Simulation summary

Task: estimate the r2SCAN+rVV10 with HSE06 band edges result for LiF(100) on top of Sr3Ti2O7(001).
Answer: band offset VBM(LiF) − VBM(Sr3Ti2O7) -3.77 eV and band offset CBM(LiF) − CBM(Sr3Ti2O7) 4.62 eV

Q: What does r2SCAN+rVV10 with HSE06 band edges give for NaBr(100) on top of cubic C(100)?
A: The band offset VBM(NaBr) − VBM(C) is -0.0455 eV and the band offset CBM(NaBr) − CBM(C) is -0.0130 eV.

Q: What does r2SCAN+rVV10 with HSE06 band edges give for Mg2Si(110) on top of hexagonal MoTe2(0001), fit 2?
A: The band offset VBM(Mg2Si) − VBM(MoTe2) is 0.866 eV and the band offset CBM(Mg2Si) − CBM(MoTe2) is 0.195 eV.

Q: What does r2SCAN+rVV10 with HSE06 band edges give for CaIn2P2(10-10) on top of Ba3P4(010)?
A: The band offset VBM(CaIn2P2) − VBM(Ba3P4) is 0.736 eV and the band offset CBM(CaIn2P2) − CBM(Ba3P4) is 0.807 eV.

Task: estimate the r2SCAN+rVV10 with HSE06 band edges result for BaSe(100) on top of CdZnTe2(100) [zincblende (110)].
Answer: band offset VBM(BaSe) − VBM(CdZnTe2) -0.733 eV and band offset CBM(BaSe) − CBM(CdZnTe2) 0.405 eV

Task: estimate the r2SCAN+rVV10 with HSE06 band edges result for orthorhombic BaTiO3(100) on top of As2Te3(100).
Answer: band offset VBM(BaTiO3) − VBM(As2Te3) -2.14 eV and band offset CBM(BaTiO3) − CBM(As2Te3) 0.710 eV

Q: What does r2SCAN+rVV10 with HSE06 band edges give for Pm-3m TlBr(100) on R-3c Al2O3(0001)?
A: The band offset VBM(TlBr) − VBM(Al2O3) is 2.24 eV and the band offset CBM(TlBr) − CBM(Al2O3) is -4.11 eV.

Q: What does r2SCAN+rVV10 with HSE06 band edges give for C-type Pr2O3(110) on top of ilmenite-type CaSnO3(10-14) (remark: 4f levels left out)?
A: The band offset VBM(Pr2O3) − VBM(CaSnO3) is 0.864 eV and the band offset CBM(Pr2O3) − CBM(CaSnO3) is 1.11 eV.

Task: estimate the r2SCAN+rVV10 with HSE06 band edges result for AgCu2PS4(010) on top of CuGaS2(101), fit 2.
Answer: band offset VBM(AgCu2PS4) − VBM(CuGaS2) -0.545 eV and band offset CBM(AgCu2PS4) − CBM(CuGaS2) -0.235 eV

Q: What does r2SCAN+rVV10 with HSE06 band edges give for PbSe(100) on top of MgO(100), fit 2?
A: The band offset VBM(PbSe) − VBM(MgO) is 2.13 eV and the band offset CBM(PbSe) − CBM(MgO) is -4.25 eV.

Task: estimate the r2SCAN+rVV10 with HSE06 band edges result for NdOCl(001) on top of Na2S(111) (remark: 4f levels left out).
Answer: band offset VBM(NdOCl) − VBM(Na2S) -3.15 eV and band offset CBM(NdOCl) − CBM(Na2S) -0.794 eV

Q: What does r2SCAN+rVV10 with HSE06 band edges give for Cs2ZrCl6(110) on top of NaO(10-10)?
A: The band offset VBM(Cs2ZrCl6) − VBM(NaO) is -2.03 eV and the band offset CBM(Cs2ZrCl6) − CBM(NaO) is -1.09 eV.

Task: estimate the r2SCAN+rVV10 with HSE06 band edges result for Pnma YScO3(001) on Fd-3m Si(110), fit 2.
Answer: band offset VBM(YScO3) − VBM(Si) -3.02 eV and band offset CBM(YScO3) − CBM(Si) 2.17 eV

Task: estimate the r2SCAN+rVV10 with HSE06 band edges result for Ga2AsP(112) [zincblende (110)] on top of AlSb(110).
Answer: band offset VBM(Ga2AsP) − VBM(AlSb) -0.198 eV and band offset CBM(Ga2AsP) − CBM(AlSb) 0.00796 eV

Task: estimate the r2SCAN+rVV10 with HSE06 band edges result for Ba2HfS4(001) on top of NiTiO3(10-11).
Answer: band offset VBM(Ba2HfS4) − VBM(NiTiO3) 0.828 eV and band offset CBM(Ba2HfS4) − CBM(NiTiO3) -1.71 eV

Task: estimate the r2SCAN+rVV10 with HSE06 band edges result for trigonal La2O3(0001) on top of cubic PbTiO3(100).
Answer: band offset VBM(La2O3) − VBM(PbTiO3) -0.451 eV and band offset CBM(La2O3) − CBM(PbTiO3) 2.12 eV